DFT results

Calculations on CuTe$_2$ (space group P$\bar{3}$m1, No. 164) with r²SCAN+D4 yield a magnetic moment per atom of 0.00 μ_B/atom.